Calculated properties

compound, system, method, remark, result
amorphous HfO₂ with 6.7 OH groups/nm², "N atom (bonded to H and 2 C, and to Hf of the surface) of intact adsorbed HNEtMe, coverage 0.84 per nm²", r2SCAN ΔSCF on r2SCAN+rVV10 geometries, "not checked against measurements; one small patch, and a learned potential made the glass", core-level N 1s binding-energy shift (relative to N bonded to H and 2 C in gaseous HNEtMe) -0.14 eV; initial-state part of the N 1s shift (relative to N bonded to H and 2 C in gaseous HNEtMe) 1.39 eV; final-state (screening) part of the N 1s shift (relative to N bonded to H and 2 C in gaseous HNEtMe) -1.53 eV
"Mo(110), with half a layer of O in threefold hollows (2×1)", "N atom (in C8H21N2Si; bonded to H, C and Si) of reacted SiH2(NHtBu)2 (split into C8H21N2Si (on O) and H (on Mo)), coverage 0.55 per nm²", RPBE ΔSCF on r2SCAN+rVV10 geometries, not checked against measurements; other products may be lower, "core-level N 1s binding-energy shift (relative to N bonded to H, C and Si in gaseous SiH2(NHtBu)2, after adding the adsorbate-free surface's work function) -0.03 eV"
bare Al(111) slab, "N atom (in NH; bonded to H, and to 3 Al of the surface) of the adsorbed product of the step NH2* → NH* + H* (earlier: NH2 is adsorbed alone), coverage 0.91 per nm²", RPBE ΔSCF on r2SCAN+rVV10 geometries, not checked against measurements; the product may have lower forms, "core-level N 1s binding-energy shift (relative to N bonded to 3 H in gaseous NH3, after adding the adsorbate-free surface's work function) -4.08 eV"
"H-covered Ru(0001) (θ = 1 ML, fcc sites)", "N atom (in C11H24N3Zr, which has no bond to the surface; bonded to 2 C and Zr; one of 2 alike) of reacted ZrCp(NMe2)3 (turned into C11H24N3Zr (with H from the slab, with no bond to the surface)), coverage 0.99 per nm²", RPBE ΔSCF on r2SCAN+rVV10 geometries, "not checked against measurements; other products may be lower; the hole is probably overscreened in this small cell; a charge-transfer final state, so the main line may lie higher", "core-level N 1s binding-energy shift (relative to N bonded to 2 C and Zr in gaseous ZrCp(NMe2)3, a mean over 3 such atoms, after adding the adsorbate-free surface's work function) 1.32 eV"
hexagonal gallium(III) nitride, "nickel in an interstitial position (Niᵢ), charge 0, atom: N with 4 Ga at 1.87 to 1.96 Å, 3.5 Å from the defect", r2SCAN ΔSCF, such values missed their lab check, core-level N 1s binding-energy shift (relative to the perfect crystal) 0.17 eV; initial-state part of the N 1s shift (relative to the perfect crystal) 0.20 eV; final-state (screening) part of the N 1s shift (relative to the perfect crystal) -0.03 eV
wurtzite aluminium nitride, "complex of a nitrogen vacancy and substitutional zinc on the aluminum site (V(N)–Zn(Al)), charge -2, atom: N with 3 Al at 1.83 to 1.86 Å and 1 Zn at 2.08 Å, 2.1 Å from the defect", PBEsol ΔSCF on r2SCAN geometries, such values missed their lab check, core-level N 1s binding-energy shift (relative to the perfect crystal) -1.69 eV
"dried amorphous SiO2, with strained, exposed Si and 1.4 free OH per nm²", "N atom (bonded to 2 C and Si; one of 2 alike) of intact adsorbed SiH(NMe2)3, coverage 0.69 per nm²", r2SCAN ΔSCF on r2SCAN+rVV10 geometries, "not checked against measurements; one small patch, and a learned potential made the glass; the surface is metastable, as it has a lower form; at best metastable, as a reacted form is lower", core-level N 1s binding-energy shift (relative to N bonded to 2 C and Si in gaseous SiH(NMe2)3) 0.99 eV; initial-state part of the N 1s shift (relative to N bonded to 2 C and Si in gaseous SiH(NMe2)3) 1.72 eV; final-state (screening) part of the N 1s shift (relative to N bonded to 2 C and Si in gaseous SiH(NMe2)3) -0.73 eV
epitaxial Al₀.₂₅Ga₀.₇₅N on GaN(0001) with no misfit strain relaxation, N atom (bonded to 4 Ga at 1.94 to 1.96 Å; 3.2 Å from the defect's centre; 3.5 Å into the GaN from the interface at the N face (000-1) of GaN) at an N vacancy (charge 0; spin moment 1 μB; 3.6 Å into the GaN from the interface at the N face (000-1) of GaN) in a stack, PBEsol ΔSCF on HSE06 geometries, atoms' shifts narrowly missed their lab check; one small model of the interface; the alloy is an ordered stand-in; the mean of any spin-split line, core-level N 1s binding-energy shift (relative to the same atom without the defect) -0.13 eV
bare Ir(111), "N atom (bonded to C and Ta, and to Ir of the surface) of intact adsorbed Ta(NtBu)(NEt2)3, coverage 0.63 per nm²", RPBE ΔSCF on r2SCAN+rVV10 geometries, not checked against measurements, "core-level N 1s binding-energy shift (relative to N bonded to C and Ta in gaseous Ta(NtBu)(NEt2)3, after adding the adsorbate-free surface's work function) 0.79 eV"
β-Si3N4(0001) with 6.0 NH2 and 6.0 NH per nm², "N atom (in a molecule with no bond to the surface; bonded to C and W; one of 2 alike) of intact adsorbed W(NtBu)2(NMe2)2, coverage 0.67 per nm²", r2SCAN ΔSCF on r2SCAN+rVV10 geometries, not checked against measurements, core-level N 1s binding-energy shift (relative to N bonded to C and W in gaseous W(NtBu)2(NMe2)2) -0.72 eV; initial-state part of the N 1s shift (relative to N bonded to C and W in gaseous W(NtBu)2(NMe2)2) -0.04 eV; final-state (screening) part of the N 1s shift (relative to N bonded to C and W in gaseous W(NtBu)2(NMe2)2) -0.68 eV
p(2×2) asymmetric-dimer reconstruction of clean Ge(100), "N atom (in C2H6N; bonded to 2 C, and to Ge of the surface) of reacted Sn(NMe2)4 (split into C6H18N3Sn (on Ge) and C2H6N (on Ge)), coverage 0.78 per nm²", PBEsol ΔSCF on r2SCAN+rVV10 geometries, not checked against measurements; other products may be lower, core-level N 1s binding-energy shift (relative to N bonded to 2 C and Sn in gaseous Sn(NMe2)4) -0.78 eV
hydroxylated (0001) surface of α-Al₂O₃ with a bridging OH density of 15.3 nm⁻², "N atom (in C9H24N3Zr; bonded to 2 C and Zr; accepting an H bond from O; one of 3 alike) of the adsorbed product of the step O-H* + Zr(NEtMe)4 → O-Zr(NEtMe)3* + HNEtMe, coverage 0.73 per nm²", PBEsol ΔSCF on r2SCAN+rVV10 geometries, not checked against measurements; the product may have lower forms, core-level N 1s binding-energy shift (relative to N bonded to 2 C and Zr in gaseous Zr(NEtMe)4) -1.38 eV
adsorbate-free (100) surface of Si₀.₅Ge₀.₅ with p(2×2)-ordered tilted dimers, "N atom (in C9H17HfN2; bonded to 2 C and Hf; one of 2 alike) of reacted HfCp(NMe2)3 (split into C9H17HfN2 (on Ge) and C2H6N (on Si)), coverage 0.82 per nm²", r2SCAN ΔSCF on r2SCAN+rVV10 geometries, not checked against measurements; one random arrangement of the alloy; other products may be lower, "core-level N 1s binding-energy shift (relative to N bonded to 2 C and Hf in gaseous HfCp(NMe2)3, a mean over 3 such atoms) 0.25 eV; initial-state part of the N 1s shift (relative to N bonded to 2 C and Hf in gaseous HfCp(NMe2)3, a mean over 3 such atoms) 1.60 eV; final-state (screening) part of the N 1s shift (relative to N bonded to 2 C and Hf in gaseous HfCp(NMe2)3, a mean over 3 such atoms) -1.35 eV"
bare Rh(111), "N atom (in NH2; bonded to 2 H, and to 2 Rh of the surface) of the adsorbed product of the step NH3 → NH2* + H* (NH3 dissociates at a bond to H), coverage 1.01 per nm²", r2SCAN ΔSCF on r2SCAN+rVV10 geometries, not checked against measurements; the product may have lower forms, "core-level N 1s binding-energy shift (relative to N bonded to 3 H in gaseous NH3, after adding the adsorbate-free surface's work function) -2.33 eV; initial-state part of the N 1s shift (relative to N bonded to 3 H in gaseous NH3, after adding the adsorbate-free surface's work function) 2.50 eV; final-state (screening) part of the N 1s shift (relative to N bonded to 3 H in gaseous NH3, after adding the adsorbate-free surface's work function) -4.83 eV"
monoclinic HfO2(010) between TiN(001) electrodes with 3.7 more O per nm², N atom (bonded to 5 Ti at 2.04 to 2.10 Å; 2.3 Å from the defect's centre; 2.2 Å into the electrode from the electrode's outer plane) at a Ti vacancy (in the electrode's outer plane) in a stack, r2SCAN ΔSCF, atoms' shifts narrowly missed their lab check; one small model of the interface; includes a wider rearrangement of the stack; atoms move off their sites, core-level N 1s binding-energy shift (relative to the same atom without the defect) -0.56 eV
SiO2 on Si3N4, N atom (bonded to 2 Si at 1.63 Å with an angle of 121°; 3.8 Å from the defect's centre; 3.4 Å into the amorphous Si3N4 from the interface) at a Si dangling bond (backed by three N) with B in place of the Si (charge -2; 6.6 Å into the amorphous Si3N4 from the interface) in a stack, r2SCAN ΔSCF on HSE06 geometries, atoms' shifts narrowly missed their lab check; one small model of the interface; its carriers may lie in a trap of the stack's own, core-level N 1s binding-energy shift (relative to the mean line inside the amorphous Si3N4 without the defect) -3.20 eV
amorphous Ta₂O₅ with 4.7 OH groups/nm², "N atom (in C5H16NSi, which has no bond to the surface; bonded to H, 2 C and Si; donating an H bond to O) of reacted SiMe3(NMe2) (turned into C5H16NSi (with H from the slab, with no bond to the surface)), coverage 0.79 per nm²", r2SCAN ΔSCF on r2SCAN+rVV10 geometries, "not checked against measurements; one small patch, and a learned potential made the glass; the surface is metastable, as it has a lower form; other products may be lower", core-level N 1s binding-energy shift (relative to N bonded to 2 C and Si in gaseous SiMe3(NMe2)) 2.09 eV; initial-state part of the N 1s shift (relative to N bonded to 2 C and Si in gaseous SiMe3(NMe2)) 3.10 eV; final-state (screening) part of the N 1s shift (relative to N bonded to 2 C and Si in gaseous SiMe3(NMe2)) -1.01 eV
diamond (carbon), "complex of sulfur at a substitutional site and nitrogen at a substitutional site (S(C)–N(C)), charge +1, atom: N with 3 C at 1.45 Å, part of the defect", HSE06 ΔSCF on r2SCAN geometries, such values missed their lab check; one k-point can split like atoms by about 0.3 eV, core-level N 1s binding-energy shift (relative to N on C's site at charge +1) -3.68 eV
hydroxylated cubic bixbyite In₂O₃(111) (3.4 bridging OH/nm²), "N atom (in C8H25HfN4; bonded to 2 C and Hf; one of 2 alike) of reacted Hf(NMe2)4 (turned into C8H25HfN4 (with H from the slab, on In and O)), coverage 0.56 per nm²", r2SCAN ΔSCF on r2SCAN+rVV10 geometries, not checked against measurements; other products may be lower, core-level N 1s binding-energy shift (relative to N bonded to 2 C and Hf in gaseous Hf(NMe2)4) -1.27 eV; initial-state part of the N 1s shift (relative to N bonded to 2 C and Hf in gaseous Hf(NMe2)4) -0.36 eV; final-state (screening) part of the N 1s shift (relative to N bonded to 2 C and Hf in gaseous Hf(NMe2)4) -0.91 eV
"Si(100)-(2×1), with one Cl on each dimer atom", "N atom (in C4H11N; bonded to 2 H and C, and to Si of the surface; donating 2 H bonds to Cl) of reacted tBuNH2 (bonded to the surface, from which Cl came loose), coverage 0.85 per nm²", HSE06 ΔSCF on r2SCAN+rVV10 geometries, not checked against measurements; other products may be lower, core-level N 1s binding-energy shift (relative to N bonded to 2 H and C in gaseous tBuNH2) 1.54 eV